Calculated properties

When an O atom (bonded to 2 In and 1 Ga; 3.63 Å from the defect) at an O vacancy holding one H (charge -1; as H on metal; the missing O was bonded to 1 In, 1 Ga and 1 Zn; nearest metals Ga at 1.8 Å, Zn at 1.9 Å, Zn at 2.5 Å, In at 2.7 Å and Ga at 3.6 Å) in amorphous In-Ga-Zn oxide (In:Ga:Zn = 2:1:2) is calculated with HSE06 on r²SCAN geometries (remark: such values missed their lab check; a learned potential made the glass; it may ionize in a larger cell; metals trap two of the electrons, and in HSE06 such forms are almost never as stable as charge +1), the quadrupole coupling C_Q of ¹⁷O is 5.99 MHz.
We ran HSE06 on r²SCAN geometries on an O atom (neighbours Zn at 1.95 Å (which has 5 O), In at 2.08 Å (5 O), In at 2.10 Å (5 O); 2.4 Å from the defect) at interstitial H (charge -1; as H on metal; nearest metals In at 1.9 Å, In at 2.5 Å, In at 2.5 Å, Zn at 2.5 Å and Ga at 2.7 Å) in amorphous multicomponent oxide with In, Ga and Zn cations in a mole ratio of 2:1:3 (remark: such values missed their lab check; a learned potential made the glass; usually not the lowest form at this charge) and found that its quadrupole coupling C_Q of ¹⁷O is 3.03 MHz and its field-gradient asymmetry η is 0.79.
We ran DFT (r2SCAN) on an O atom (bonded to 1 Ga and 2 Zn; 3.12 Å from the defect) at two interstitial H from a split H2 (charge 0; as one H on metal and a hydroxyl; the metals nearest to either H are Zn at 1.6 Å, Ga at 2.5 Å, Zn at 2.5 Å, Ga at 3.2 Å and In at 3.7 Å) in underdense amorphous InGaZnO4 of density 4.75 g/cm³ (remark: such values missed their lab check; a learned potential made the glass) and found that its quadrupole coupling C_Q of ¹⁷O is 3.81 MHz and its field-gradient asymmetry η is 0.78.
We ran LAK on r²SCAN geometries on an O atom (bonded to 3 Ga; 3.61 Å from the defect) (the lower in coupling of 2 such) at interstitial H (charge -1; as a hydroxyl; nearest metals Ga at 2.4 Å, Ga at 2.6 Å, Ga at 3.0 Å, Ga at 3.4 Å and Ga at 3.4 Å) in Ga2O3 in the amorphous phase (remark: such values missed their lab check; a learned potential made the glass; metals trap two of the electrons; includes a lasting rearrangement of the glass) and found that its quadrupole coupling C_Q of ¹⁷O is 5.16 MHz.